When Ga₂ClBr₅ in Pm is calculated with rev-vdW-DF2, the mean atomic volume is 32.5 Å3/atom.
When UCo₄Sn in F4̄3m (under uniaxial strain of +1.5% in the [111] direction) is calculated with DFT (PBEsol), the mean atomic volume is 13.5 Å3/atom.
When Y₂SiMoO₈ in I4̄ is calculated with r2SCAN meta-GGA, the enthalpy of formation is -3.23 eV per atom.
When C14H12Br4 in P-1 (at 1.5 GPa) is calculated with r²SCAN+D3(BJ), the reciprocal of the direction-averaged inverse hole effective mass is 1.264 mₑ.